* Na6MnF12 (space group P-1): HSE06 hybrid DFT calculated electronic band gap 2.18 eV